TASK gives the oxygen vacancy with added NH near the interface of monoclinic HfO2(001) on amorphous SiO2 (distance to interface 1 = 0.2 Å, in m-HfO2) (remark: one site in one model; shallow levels aren't counted) a lowest-formation-energy charge state at the VBM of monoclinic HfO2 of 2 e and a defect charge state favoured when the Fermi level sits at the conduction-band minimum of m-HfO2 of 0.00 e.